Computed values

Within r²SCAN + Landauer transport, the Ti-doped (10-11)[1-210] symmetric tilt grain boundary in hcp Ru (substituting for Ru, 7.6 solute atoms per nm²) (remark: this method missed its lab check on pure metals' clean boundaries; may not be converged) is found to have a specific resistance added to the clean boundary's of 0.463 fΩ m², a specific resistance of 0.748 fΩ m², a mean electron reflection probability of 54.9 % and a Landauer conductance per area of 0.7337 ×10¹⁵ S/m².
Within LAK + Landauer transport, the O-decorated Σ3(110) twist GB in bcc-Mo (interstitial, 1.19 solute atoms per nm²) (remark: the same calculation in r2SCAN missed its lab check on pure metals' clean boundaries; may not be converged) is found to have a specific resistance added to the clean boundary's of 0.106 fΩ m², a specific resistance of 0.897 fΩ m², a mean electron reflection probability of 49.9 % and a Landauer conductance per area of 0.5566 ×10¹⁵ S/m².
Ti at the Σ9 (221)[1-10] symmetric tilt grain boundary in fcc Cu (substituting for Cu, 5.21 solute atoms per nm²) was studied in r²SCAN + Landauer transport (remark: this method missed its lab check on pure metals' clean boundaries; the solute changed the boundary's structure; may not be converged), where its specific resistance added to the clean boundary's equals 0.311 fΩ m², its specific resistance equals 0.561 fΩ m², its mean electron reflection probability equals 39.0 % and its Landauer conductance per area equals 0.6958 ×10¹⁵ S/m².
the boron-containing Σ = 7 (321)[-111] symmetrical tilt boundary in face-centred cubic Ir (interstitial, 1.21 solute atoms per nm²) was studied in PBEsol + SOC + Landauer transport (remark: the same calculation in r2SCAN missed its lab check on pure metals' clean boundaries; may not be converged), where its specific resistance added to the clean boundary's equals -0.039 fΩ m², its specific resistance equals 0.703 fΩ m², its mean electron reflection probability equals 57.4 % and its Landauer conductance per area equals 0.8154 ×10¹⁵ S/m².